optB86b-vdW run on AsGeLa2Ni2 in P-6m2, #187, neutral interstitial Ge (Ge_{i}), 24-atom cell finished: density of states within about 0.4 eV of the Fermi energy = 0.601 states/eV per atom
HSE06 run on SnTe2Y3 in C2/c, #15, I replacing Te (ITe) (site 2 of 2), 1 in 12 finished: density of states within about 0.4 eV of the Fermi energy = 0.303 states/eV per atom
r2SCAN run on inverse trirutile O6V2W, Cl replacing O (Cl_{O}) (site 1 of 2), 1 in 24 finished: density of states within about 0.4 eV of the Fermi energy = 0.281 states/eV per atom, spin polarization near the Fermi level = 96.02 %, total spin moment per cell = 17 μ_B, maximum spin magnetic moment on a single atom = 1.682 μ_B
optB88-vdW run on MgNi3 in P-4m2, #115, neutral missing Ni atom (VNi) (16-fold site), 24-atom cell finished: density of states within about 0.4 eV of the Fermi energy = 1.032 states/eV per atom
BEEF-vdW run on α-P2W, Ta replacing W (TaW), 1 in 12 finished: density of states within about 0.4 eV of the Fermi energy = 0.348 states/eV per atom
HISS run on Cr3Si-type Nb3Si, Sn replacing Nb (SnNb), 1 in 24 finished: density of states within about 0.4 eV of the Fermi energy = 0.584 states/eV per atom
MS0 run on Au2GaPdSc4 in R-3m, #166, neutral Pd on the Sc site (PdSc) (14-fold site), 32-atom cell finished: density of states within about 0.4 eV of the Fermi energy = 0.553 states/eV per atom
vdW-DF3-opt2 run on PdRh5Y6 in Cmmm, #65 finished: density of states within about 0.4 eV of the Fermi energy = 0.508 states/eV per atom
r2SCAN+SOC run on AlMgPt6 in P4/mmm, #123 finished: density of states within about 0.4 eV of the Fermi energy = 0.657 states/eV per atom
rVV10 run on B4HfTi2 in Immm, #71, Nb replacing Ti (NbTi), 1 in 10 finished: density of states within about 0.4 eV of the Fermi energy = 0.334 states/eV per atom
PBEsol run on Bi4RhZn in P4/mmm, #123 (remark: doubtful) finished: density of states within about 0.4 eV of the Fermi energy = 0.379 states/eV per atom
LDA run on Ca2In3Rh in P63/mmc, #194, neutral missing Rh atom (VRh), 36-atom cell finished: density of states within about 0.4 eV of the Fermi energy = 0.534 states/eV per atom
LDA run on PdTe in R3m, Bi substituting for Te, 16.7% Bi finished: density of states within about 0.4 eV of the Fermi energy = 0.411 states/eV per atom
BEEF-vdW run on Ag3Ba4Cu in Pmm2, #25 finished: density of states within about 0.4 eV of the Fermi energy = 0.776 states/eV per atom
PBEsol run on ordered Zr0.75Ti0.25N in C2/m, #12 finished: density of states within about 0.4 eV of the Fermi energy = 0.372 states/eV per atom
PBEsol run on Au, Mg at a substitutional site (MgAu), 1 in 27 finished: density of states within about 0.4 eV of the Fermi energy = 0.308 states/eV per atom